First-principles data

Calculations on Co_Ti in rutile TiO2 (space group P42/mnm) (charge +2, spin 3/2, about Cs symmetry, nucleus: O with 1 Co at 1.83 Å and 2 Ti at 2.17 to 2.20 Å, with the most spin, mean of 2 alike) with PBEsol on HSE06 geometries (remark: a lower, rearranged state exists) yield an isotropic ¹⁷O hyperfine coupling a of -6.73 MHz, an axial ¹⁷O hyperfine coupling b (A∥ = a + 2b) of -23.5 MHz, a quadrupole coupling eQVzz/h of ¹⁷O of -2.50 MHz and a net spin on the atom (in its Voronoi cell) of 0.450 electrons.
Calculations on the (Mn_Ga + S_N) complex in wurtzite GaN (charge 0, spin 5/2, about Cs symmetry, nucleus: Ga with 4 N at 1.90 to 1.96 Å, 3.22 Å from the atom with the most spin, mean of 2 alike) with PBEsol on HSE06 geometries yield a quadrupole coupling eQVzz/h of ⁶⁹Ga of -11.0 MHz and a net spin on the atom (in its Voronoi cell) of 0.015 electrons.
Calculations on Si-doped Zn2SnO4 (P4122), 6.25% Si_Zn, 1.5×10²¹ cm⁻³ (charge-neutral periodic doping, site bonded to 4 oxygen atoms, cell fixed to the undoped r2SCAN lattice, dopant site symmetry 2, no spin-orbit interaction) with LAK on r²SCAN geometries (remark: the same calculation in HSE06 missed its lab check; another form is close in energy, and other methods may prefer it) yield a Fermi level above the valence band edge of 3.997 eV, a rise of the absorption edge of 1.734 eV, an optical effective mass of the electrons of 0.600 m_e and a unscreened plasma energy of 2.66 eV.
Calculations on one Xe atom in hydrogenated a-Si containing 10 atomic percent hydrogen (represented by H12Si108) (lowest-energy interstitial site of one cell, centre 2.34 Å from the nearest pristine host atom, shortest contact with the host Xe···H 2.60 Å, static configuration) with r²SCAN+rVV10 (remark: a learned potential made the glass) yield a Bader charge of Xe of 0.03 e, a largest displacement of an atom of the glass of 0.30 Å and a strain energy of the glass of 0.23 eV.
Calculations on the reaction Mo(C6H6)* → Mo(cyclo[CCHCHCHCHCH])* + H* on Mo(321) with rev-vdW-DF2 (remark: the barrier may be too low, as DFT didn't follow the whole path) yield a C-H distance in the transition state (breaking bond) of 1.72 Å, a magnitude of the transition state's imaginary frequency (rigid slab) of 764 cm-1, a net Bader charge on the adsorbate in the transition state of -1.07 e and a zero-point correction to the forward barrier of -0.14 eV.
With r²SCAN, we obtain for an O atom (bonded to 1 In and 2 Ga; 2.86 Å from the defect) at interstitial H (charge -1; as a hydroxyl; nearest metals Zn at 2.4 Å, In at 2.5 Å, In at 2.5 Å, Ga at 2.7 Å and Ga at 2.7 Å) in a-In–Ga–Zn–O with cation ratio In:Ga:Zn = 2:3:1 (remark: such values missed their lab check; a learned potential made the glass; metals trap two of the electrons, and in HSE06 such forms are almost never as stable as charge +1) a quadrupole coupling C_Q of ¹⁷O of 5.43 MHz and a field-gradient asymmetry η of 0.10.
With LAK on r²SCAN geometries, we obtain for an O atom (bonded to 3 Ga; 2.03 Å from the defect) at interstitial H (charge -1; as a hydroxyl; nearest metals In at 2.6 Å, In at 2.6 Å, Ga at 2.7 Å, In at 2.7 Å and Ga at 3.0 Å) in a-In–Ga–Zn–O with cation ratio In:Ga:Zn = 3:2:1 (remark: such values missed their lab check; a learned potential made the glass; it may ionize in a larger cell; metals trap two of the electrons, and in HSE06 such forms are almost never as stable as charge +1) a quadrupole coupling C_Q of ¹⁷O of 4.66 MHz.
Calculations on the reaction O-H* + TiCp(NMe2)3 → O-Ti(C5H5)(NMe2)2* + HNMe2 (first ligand exchange) on hydroxylated Al2O3(0001) of the α phase, with 15.3 bridging OH groups per nm² (1.37 nm² supercell) with r²SCAN+rVV10 (remark: this method missed its lab check on barriers; a lower path may exist) yield an activation barrier (from the adsorbed state) of 1.53 eV, a transition-state energy (relative to the separated reactants) of 0.49 eV and a reverse barrier (from the adsorbed products) of 0.08 eV.